{"compound": "BaCuMnTe3", "space_group": "P21/m", "system": "lattice parameters set to BaCuMnSe3 values", "method": "SOGGA", "net magnetic moment μ [μ_B/atom]": 0.34}
{"compound": "Gd2CN2O2", "space_group": "P-3m1", "system": "+1.5% (0001) biaxial strain, out-of-plane dimension fixed", "method": "PBEsol+U", "net magnetic moment μ [μ_B/atom]": 2.00}
{"compound": "Sr2NiO3Br", "space_group": "P4/nmm", "method": "hybrid DFT (HSE06)", "net magnetic moment μ [μ_B/atom]": 0.14}
{"compound": "KFeF6", "space_group": "R-3", "method": "DD-r²SCANH", "net magnetic moment μ [μ_B/atom]": 0.38}